According to r²SCAN+rVV10, Si/Ti co-substituted Pca2₁ ZrO2 (Si on 3.12% of cation sites, Ti on 3.12% of cation sites) (stress-free, one quasi-random Zr30SiTiO64 cell) (remark: the polar phase is strongly distorted) has an average Born effective charge of Si of 3.95 e, an average Born effective charge of Zr of 5.40 e, an average Born effective charge of Ti of 5.38 e and an average Born effective charge of O of -2.68 e.